DFT results

compound & symmetry & theory & result \\
\hline
SrRhIrSn2 & P4/nmm & r²SCAN & interband ε2 (0.5 eV) 82; interband ε2 (0.75 eV) 42; interband ε2 (1 eV) 38; interband ε2 (1.25 eV) 28; interband ε2 (1.5 eV) 22; interband ε2 (2 eV) 12 \\
Y$_3$Al & P6$_3$/mmc, hexagonal & r²SCAN & interband ε2 (3 eV) 11; interband ε2 (5 eV) 6.8 \\